DFT results

Crystal  Space group  Case  Method  Remark  Result
initially bare α-quartz SiO2(0001), closed by siloxane bridges, then modified (added HF: 0.7 per nm²)  -  recoil ejection of SiF from the surface, kick along the outward normal to the group SiF as a whole, which has 3 Si-O bonds to the surface and whose Si lies 1.52 Å below the highest atom, 1.44 nm² cell at 0 K, one trajectory after a recoil of 23.94 eV  r2SCAN molecular dynamics  -  gain in potential energy (at 5.48 fs) 3.09 eV; gain in potential energy (at 11.2 fs) 8.00 eV; gain in potential energy (at 18.69 fs) 12.24 eV; gain in potential energy (at 27.58 fs) 14.58 eV; gain in potential energy (at 36.5 fs) 15.77 eV; gain in potential energy (at 48.49 fs) 15.80 eV
amorphous oxide with a metal composition of In:Ga:Zn = 3:2:1  -  O atom (bonded to 1 In, 1 Ga and 1 Zn; 3.22 Å from the defect) at interstitial H (charge -1; as a hydroxyl; nearest metals Ga at 2.4 Å, In at 2.7 Å, Ga at 2.8 Å, Ga at 3.0 Å and Ga at 3.0 Å)  DFT-r2SCAN  not checked against measurements; a learned potential made the glass; metals trap two of the electrons, and in HSE06 such forms are almost never as stable as charge +1; without the cell's charged background, about 0.2 eV higher per unit of positive charge; with the core hole its sign may differ  initial-state O 1s binding-energy shift (relative to its element's mean in the defect-free film) -0.05 eV; initial-state O 1s binding-energy shift (relative to the same atom without the defect) -0.15 eV
amorphous In-Ga oxide (In:Ga = 1:5)  -  H atom (neighbours Ga at 1.67 Å (which has 3 O), Ga at 1.76 Å (3 O); nearest O at 2.59 and 2.71 Å) at an O vacancy holding one H (charge +1; as H on metal; the missing O was bonded to 1 In and 2 Ga; nearest metals Ga at 1.6 Å, Ga at 2.0 Å, In at 2.5 Å, Ga at 3.3 Å and Ga at 3.6 Å)  LAK on r2SCAN geometries  such values missed their lab check, which had only other elements; a learned potential made the glass  quadrupole coupling C_Q of ²H 0.076 MHz; field-gradient asymmetry η 0.25
protonolysis reaction PtF$_6$(g) + CH$_3$CH$_2$OH(g) → Pt(CH$_3$CH$_2$O)F$_5$(g) + HF(g)  -  -  PW6B95-D3(BJ)//ωB97X-D3(BJ)  the same calculation in ωB97M-V missed its lab check on transition metals' reaction enthalpies; strong spin-orbit coupling is left out  reaction enthalpy at 298 K -162.0 kJ/mol
h-boron nitride  -  N antisite on the B site (N$_{\mathrm{B}}$), expt. lattice, Q = +2  DFT-r2SCAN  -  Bader charge of N (one atom 0.0 Å from the defect's centre) 0.08 e; Bader charge of N (mean over 3 atoms 1.3 Å from the defect's centre) -1.10 e; Bader charge of B (mean over 6 atoms 2.5 Å from the defect's centre) 2.22 e; Bader charge of N (mean over 3 atoms 2.9 Å from the defect's centre) -2.19 e; Bader charge of N (mean over 2 atoms 3.3 Å from the defect's centre) -2.22 e; Bader charge of B (one atom 3.6 Å from the defect's centre) 2.22 e
third transition state in the aqueous cleavage of the Si-Ge bond of Si(GeH$_3$)$_2$(OH)-GeH$_3$ (a cluster model of SiGe) by OH⁻ with N(CH$_3$)$_4$⁺  -  3 further explicit waters, etchant at 1 mol/L, its parts already together, associative path; at this point: H transfer  ωB97M-V/SMD//B3LYP-D4  -  intrinsic atomic orbital charge on the central Si 1.15 e; intrinsic atomic orbital charge on the leaving Ge -0.10 e
amorphous oxide with a metal composition of In:Ga:Zn = 4:1:1  -  O atom (bonded to 3 In at 2.07 to 2.11 Å), quenched structure 7, no defects  LAK on r2SCAN geometries  such values missed their lab check; a learned potential made the glass  quadrupole coupling C_Q of ¹⁷O 3.23 MHz
HfZrO$_4$ (hafnium zirconate)  #7  C substituting for O (C$_{\mathrm{O}}$), O site, 1 Hf + 2 Zr neighbours at a mean 2.11 Å, net moment 0 μB at charge 0 and 1 μB at charge -1, metastable form at charge -1  DD-r2SCAN  one charge is never the lowest (negative U); a lower electronic state was found; the host also self-traps holes; such values missed their lab check  vertical emission energy if radiative (hole capture at charge -1) 1.93 eV
amorphous Ga-Zn mixed oxide with a molar Ga-to-Zn ratio of 1:5  -  O atom (bonded to 1 Ga and 3 Zn; 3.37 Å from the defect) at interstitial H (charge +1; as a hydroxyl; nearest metals Zn at 2.5 Å, Zn at 2.5 Å, Zn at 2.6 Å, Zn at 2.8 Å and Zn at 2.9 Å)  DFT-r2SCAN  such values missed their lab check; a learned potential made the glass; includes a lasting rearrangement of the glass  quadrupole coupling C_Q of ¹⁷O -3.30 MHz; field-gradient asymmetry η 0.23
clean Al(111)  -  ordered monolayer of the phosphonic acid C11H26NO3P (R-PO(OH)2 → RPO3H* + ½ H2, R = 11-aminoundecyl), coverage 4.84 molecules nm⁻², 1 per surface cell  BEEF-vdW on rev-vdW-DF2 geometries  not checked against measurements; a thicker slab binds a little more weakly  reaction energy per molecule (from the uncoated surface and the gas, negative if favourable) -2.75 eV
C-type yttrium sesquioxide  -  vacancy-Ga pair (Vac$_{\mathrm{Y}}$–Ga$_{\mathrm{Y}}$), lowest-energy state along the hop path  DFT-PBEsol  a rival form or path lies close; not checked against measurements  lowest principal value of the elastic dipole (positive if it expands the crystal) (charge -3, Fermi level at the valence band top) -2.5 eV; middle principal value of the elastic dipole (positive if it expands the crystal) (charge -3, Fermi level at the valence band top) 5.9 eV; highest principal value of the elastic dipole (positive if it expands the crystal) (charge -3, Fermi level at the valence band top) 15.6 eV
4H-carborundum  -  O-P pair (O$_{\mathrm{i}}$–P$_{\mathrm{Si}}$), 4H polytype, charge -1, Cs symmetry, local vibrational mode: the 2nd highest of 5, mostly of atoms other than the defect's O and P, in a phonon gap  DFT-r2SCAN  its lab check passed, but had no case like this  harmonic wavenumber 681 cm-1; harmonic wavenumber (¹⁸O in place of ¹⁶O at the defect's O) 679 cm-1; harmonic wavenumber (¹³C in place of ¹²C at a nearby C) 674 cm-1
ZnTe  F-43m  Ge on Zn's site, neutral  DFT-HSE06  from a small supercell, whose images affect the defect strongly  on-site force constant of Ge (in any direction) 6.2 eV/Å²
beryllium in place of an tungsten atom in amorphous Ta$_{40}$W$_{35}$Si$_{25}$  -  site-averaged  DFT-r2SCAN  not checked against measurements; a learned potential made the glass; only 1 site gave a value; sites were chosen for an easy hop of the host's atom  binding energy to a neighbouring W vacancy (positive if they attract) 0.36 eV; barrier to hop into a neighbouring W vacancy 2.12 eV; activation energy of the vacancy hop relative to W's own (barrier difference less binding) -1.01 eV
diamond (carbon)  -  substitutional Hf (Hf$_{\mathrm{C}}$), charge -1, spin 1/2, about D2d symmetry, nucleus: C with 4 C at 1.53 to 1.55 Å, 4.38 Å from the atom with the most spin, mean of 8 alike  DFT-HSE06  -  isotropic ¹³C hyperfine coupling a 9.53 MHz; axial ¹³C hyperfine coupling b (A∥ = a + 2b) 0.27 MHz; net spin on the atom (in its Voronoi cell) 0.002 electrons; net s spin on the atom (in its PAW sphere) 0.001 electrons; net p spin on the atom (in its PAW sphere) 0.001 electrons
beta-gallium sesquioxide  #12  Li-Fe pair (Li$_{\mathrm{Ga}}$–Fe$_{\mathrm{Ga}}$), lowest-energy structure taken separately for each charge  DFT-HSE06  the supercell may bias an open shell's anisotropy; not checked against measurements  lowest principal value of the elastic dipole (positive if it expands the crystal) (charge -1, Fermi level at the valence band top) -2.8 eV; middle principal value of the elastic dipole (positive if it expands the crystal) (charge -1, Fermi level at the valence band top) 0.8 eV; highest principal value of the elastic dipole (positive if it expands the crystal) (charge -1, Fermi level at the valence band top) 2.4 eV